r²SCAN+rVV10 run on Si(OEt)4 adsorbed on fluorinated bixbyite In2O3(111), with 3.4 bridging F per nm², coverage 0.56 per nm², intact (remark: a bond of the surface opens) finished: d_min(O_ads-In_surf) = 2.22 Å, d_min(Si_ads-O_surf) = 1.78 Å, largest Si-O bond length change upon adsorption = 0.116 Å, largest C-O bond length change upon adsorption = 0.022 Å